According to DD-RSH-CAM, Se vacancy in AgZnInSe3 [Cm] (site 2a at 0.5 0 0.27) (remark: further charges may be stable) has a charge-state transition level (2+/0) referenced to the VBM of 0.35 eV and a charge-state transition level (2+/0) under the CBM of 0.99 eV. According to r2SCAN+rVV10 with HSE06 band edges, the Sc_{Mg} defect in AgMg2AlSe4 [No. 121] (remark: further charges may be stable) has a charge-state transition level (+/0) referenced to the VBM of 2.19 eV and a charge-state transition level (+/0) under the CBM of 0.72 eV. According to HSE, the Vac_{Sb} defect in SbAsSe3 [No. 62] has a charge-state transition level (−/3−) referenced to the VBM of 0.44 eV and a charge-state transition level (−/3−) under the CBM of 0.49 eV. According to DD-RSH-CAM, the Sc_{i} defect in YSc3O6 [No. 11] has a charge-state transition level (3+/2+) referenced to the VBM of 4.71 eV and a charge-state transition level (3+/2+) under the CBM of 0.71 eV.